First-principles data

4H-silicon carbide, pair made of Sc at the Si position and Cl at the C position (ScSi–ClC), 4H polytype, charge +1, spin 1/2, on the quasi-cubic site of C and the quasi-cubic site of Si, about Cs symmetry, nucleus: Sc with 4 C at 2.06 to 2.36 Å and 1 Cl at 2.49 Å, part of the defect, 4.11 Å from the atom with the most spin; HSE06; net spin on the atom (in its Voronoi cell): 0.002 electrons; net d spin on the atom (in its PAW sphere): 0.002 electrons
the aqueous cleavage of the Ge-O bond of Ge(OH)3-OGe(OH)3 (a cluster model of GeO2) by F⁻, no further explicit waters, etchant at 1 mol/L, associative path; ωB97M-V/SMD//B3LYP-D4 (remark: this method missed its lab check; the change with temperature is unreliable; the vibrations don't confirm a saddle; with so few waters the barrier may be far off); Gibbs energy barrier at 80 °C (largest rise from the reactants or any minimum reached first): 62.9 kJ/mol; log10 of the Eyring rate per bond in s⁻¹ (80 °C, 1 mol/L of etchant): 3.6